{"formula": "a stack of MoSe2, WSe2 and MoSe2 (bottom to top) in AbA BcB CbC stacking", "case": "sites lettered from the bottom, anions in capitals, strained to a common lattice", "xc": "DFT-LDA", "remark": "not checked against measurements", "calculated band gap [eV]": 1.0}
{"formula": "polar Pca2₁ phase of Hf0.5Zr0.5O2 with 3.12 cat.% Ca and compensating vacancies on 1.56% of O sites", "case": "(001) thin film under +1% biaxial strain, one quasirandom Zr16Hf15CaO63 supercell", "xc": "HSE06 on r2SCAN+rVV10 geometries", "remark": "not checked against measurements", "calculated band gap (counting any defect levels) [eV]": 5.1}
{"formula": "tetragonal ZrO2 (P42/nmc) whose cation sites are 6.25% Y and 3.12% Ce and whose O sites are 1.56% vacant for charge compensation", "case": "fully relaxed, single Zr29Y2CeO63 SQS", "xc": "HSE06 on r2SCAN+rVV10 geometries", "remark": "not checked against measurements", "calculated band gap (counting any defect levels) [eV]": 4.1}
{"formula": "polar orthorhombic (Pca21) HfO2 with Ce on 9.38% of the cation sites", "case": "fully relaxed, single Hf29Ce3O64 SQS", "xc": "HSE06 on r2SCAN+rVV10 geometries", "remark": "not checked against measurements", "calculated band gap (counting any defect levels) [eV]": 4.0}
{"formula": "Sc-doped GaN in the planar-constrained layered hexagonal phase (41.7% overall cation substitution, dopants only in every other (0001) plane)", "case": "variable-cell relaxation to zero stress, Ga28Sc20N48 supercell", "xc": "r2SCAN meta-GGA", "remark": "the same calculation in HSE06 missed its lab check", "calculated band gap (counting any defect levels) [eV]": 1.0}
{"formula": "polar Pca2₁ phase of HfO2 with 3.12 cat.% Ca and compensating vacancies on 1.56% of O sites", "case": "(111) epitaxial film, biaxial strain of -2%, alloy modelled by one Hf31CaO63 SQS, spatially uniform switching where the spacer layers turn polar and the polar layers turn into spacers", "xc": "HSE06 on r2SCAN+rVV10 geometries", "calculated band gap (at the transition state) [eV]": 5.5}
{"formula": "wurtzite Al0.75Sc0.25N with substitutional Ca (4.17% of cations) and substitutional O (4.17% of anions)", "case": "fully relaxed, single Al34Sc12Ca2N46O2 SQS", "xc": "HSE06 hybrid DFT", "remark": "this method missed its lab check", "calculated band gap (counting any defect levels) [eV]": 4.4}
{"formula": "La/Al co-doped SrTiO3 perovskite (1 La replacing Sr and 1 Al replacing Ti per 4 f.u.)", "case": "lowest arrangement found, (110) film at -2% biaxial strain, space group Pm", "xc": "HSE06 on r2SCAN+rVV10 geometries", "remark": "not checked against measurements; for one orientation of the dopants; its symmetry isn't settled", "calculated band gap [eV]": 3.4}
{"formula": "antipolar Pbca phase of Hf0.5Zr0.5O2 with Gd substituted on 12.5% of the cation sites and 3.12% of the O sites vacant for charge compensation", "case": "fully relaxed, single Hf14Zr14Gd4O62 SQS", "xc": "r2SCAN+rVV10", "remark": "not checked against measurements; 4f levels left out", "calculated band gap (counting any defect levels) [eV]": 4.2}
{"formula": "In/Ta co-substituted Pca2₁ ZrO2 (In on 12.5% of cation sites, Ta on 12.5% of cation sites)", "case": "fully relaxed, single Zr24In4Ta4O64 SQS", "xc": "HSE06 hybrid DFT", "remark": "not checked against measurements", "calculated band gap (counting any defect levels) [eV]": 5.2}
{"formula": "a parallel bilayer of SnS2 on HfS2 in AbC AbC stacking", "case": "sites lettered from the bottom, anions in capitals, strained to a common lattice", "xc": "DFT-LDA", "remark": "not checked against measurements", "calculated band gap [eV]": 0.9}
{"formula": "ZrO2 in the antipolar orthorhombic phase, space group Pbca (No. 61)", "case": "coherent with the (001) plane of the polar phase at +1% biaxial strain, in its own most stable orientation", "xc": "HSE06 on r2SCAN+rVV10 geometries", "remark": "not checked against measurements", "calculated band gap [eV]": 5.5}